DFT results

V2Mn3Ga3 [P63/mcm]; PBE; net spin moment 0.9 Bohr magnetons per atom
trigonal HfMoN<sub>2</sub> [P-3m1], +3% biaxial strain parallel to (0001); PET-OMat-S (machine-learned potential); V/N 11 Å³ per atom